{"compound": "Ga2YInAl2N6", "space_group": "Cm, #8", "method": "GGA-PBEsol", "CBM effective mass [mₑ]": 0.35}
{"compound": "KPt2Se3", "space_group": "R-3m, #166", "system": "Au-on-Pt substitution (6-fold site), 1-in-8 replacement", "method": "r2SCAN+rVV10", "remark": "doubtful: it includes the strain energy of another functional's geometry", "substitution energy E_sub [eV]": 1.70}
{"compound": "K4Se3S3", "space_group": "P1, #1", "method": "PET-MAD-S 1.6 (machine-learned potential)", "bulk elastic modulus [GPa]": 17}
{"compound": "chalcopyrite MgSnAs2", "system": "neutral vacancy on the As sublattice, calculated in a cell of 32 atoms", "method": "GGA-PBEsol", "remark": "doubtful: the moment doesn't fit the electron count, so bands are partly filled on this k-mesh", "total spin magnetic moment of the cell [μB]": 0.749, "max. atomic spin moment m_s [μB]": 0.086}
{"compound": "(100)-oriented VCrPt4 surface", "space_group": "C2/m, #12", "system": "t_film = 4.2 Å", "method": "GGA-PBE", "remark": "not the ground state", "γ_surf [J/m²]": 2.05}
{"compound": "(11-20)-oriented SnPbSTe surface", "space_group": "R3m, #160", "system": "t_film = 6.6 Å", "method": "DFT-LDA", "γ_surf [J/m²]": 0.52}
{"compound": "GaAlAsSb", "space_group": "Pmm2, #25", "system": "Sn-on-Ga substitution, 1-in-8 replacement", "method": "GGA-PBEsol", "substitution energy E_sub [eV]": 0.85}
{"compound": "marcasite-type RuP2", "method": "HSEsol", "computed direct band gap [eV]": 1.775}
{"compound": "WMoSeTe3", "space_group": "P2_1/m, #11", "system": "freestanding sheet, number of layers: 1", "method": "HSE06@PBE", "computed direct band gap [eV]": 1.613}
{"compound": "WMoSSe3", "space_group": "Pmn2_1, #31", "system": "neutral Mo-on-S antisite defect, 24-atom supercell, elemental reference states", "method": "vdW-DF-cx", "remark": "doubtful: it includes the strain energy of another functional's geometry", "formation energy [eV]": 5.85}
{"compound": "Ba2Zr7O16", "space_group": "R-3, #148", "method": "GGA-PBEsol", "cell length a [angstrom]": 6.455, "cell length c [angstrom]": 27.10}
{"compound": "Zn2HfGeO6", "space_group": "R3, #146", "method": "GGA-PBEsol", "computed max. energy gap near E_F [eV]": 3.029, "computed energy of the lowest unoccupied state relative to the highest occupied state [eV]": 3.029}
{"compound": "ScNbC2", "space_group": "R-3m, #166", "method": "PET-OMat-S (machine-learned potential)", "elastic constant C44 [GPa]": 165.4}
{"compound": "LaRu2P2", "space_group": "I4/mmm, #139", "system": "Ba-on-La substitution, 1-in-5 replacement", "method": "r²SCAN", "cell length a [angstrom]": 4.027, "cell length c [angstrom]": 11.22, "average nearest-neighbor distance at the 16-coordinate dopant site [angstrom]": 3.392, "relative change in volume per atom [%]": 2.447}
{"compound": "Sn2GeSi5", "space_group": "Pm, #6", "method": "MACE-MPA-0 (machine-learned potential)", "modulus of rigidity (Hill average) [GPa]": 31.25, "Young's modulus (Voigt–Reuss–Hill average) [GPa]": 82.13, "highest Gamma-point phonon wavenumber of the calculated cell [cm⁻¹]": 412.9, "mixing energy relative to Sn3Si5 and Ge3Si5 in the Pm structure [meV atom⁻¹]": 4.995}
{"compound": "Mg4TeSSe2", "space_group": "I-42m, #121", "method": "r2SCAN+rVV10", "mean atomic volume [Å3/atom]": 26.7}